{"compound": "ordered Si₀.₅Ge₀.₂₅Sn₀.₂₅", "space_group": "R3m", "method": "DFT (PBE)", "cell parameter a [angstrom]": 4.111, "c-axis lattice parameter [angstrom]": 20.33}
{"compound": "ordered Ge₀.₇₅Si₀.₂₅", "space_group": "R3m", "system": "Sb dopant on a Ge site (next to 4 Ge), sublattice concentration 1/21", "method": "DFT (r2SCAN)", "remark": "doubtful", "ΔE_sub [eV]": 1.07}
{"compound": "FeLiAs", "space_group": "P4/nmm", "system": "(100) facet, 7.5-Å-thick slab", "method": "SevenNet-l3i5 (machine-learned potential)", "surface energy σ [J/m²]": 0.84}
{"compound": "AlGa₂ScO₆", "space_group": "R3", "system": "Sn dopant on an Al site, sublattice concentration 1/4", "method": "SevenNet-0 (machine-learned potential)", "ΔE_sub [eV]": 4.58}
{"compound": "Al2AsSb", "space_group": "P3m1", "system": "(11-20) surface, 8.4 Å film", "method": "HSE06@PBE", "calculated lowest direct bandgap [eV]": 1.897}
{"compound": "NbTaPdS₆", "space_group": "Cm", "system": "freestanding sheet, 1 layer thick", "method": "SevenNet-l3i5 (machine-learned potential)", "remark": "doubtful: it includes the strain energy of another functional's geometry", "ΔH_f [eV atom⁻¹]": -0.81}
{"compound": "theta-Al₂O₃", "system": "(100) facet, 11.6-Å-thick slab", "method": "PBE+D3", "E_vac − E_CBM [eV]": 2.50, "experiment": "Al2O3 (phase not stated): electron affinity = 1 eV"}
{"compound": "HfMoSe3Te", "space_group": "P3m1", "system": "neutral Te-on-Hf antisite, 24-atom cell", "method": "r2SCAN+rVV10", "mean outward displacement of first-shell atoms from the defect site [angstrom]": 0.193, "maximum host-atom displacement Δr_max [angstrom]": 0.235}